Simulation summary

Calculations on α-selenious anhydride with MS2 yield a lattice constant a of 8.428 Å and a lattice constant c of 5.082 Å. When it is measured, a = 8.35, c = 5.08 Å (selenolite, 299 K, X-ray diffraction). With LAK, we obtain for KZn4(BO3)3 in P2/c an energy of formation of -2.18 eV per atom. Calculations on C14 TiCr2 with r²SCAN+D3 yield an elastic constant C33 of 317 GPa, an elastic constant C44 of 59.5 GPa and an elastic constant C66 of 95.0 GPa. With HSE06, corrected for spin-orbit coupling, we obtain for Th3Si2 in P4/mbm an energy of formation of -0.78 eV per atom. As measured, Th3Si2 (P4/mbm) has a formation enthalpy of -0.5796 eV/atom (298 K).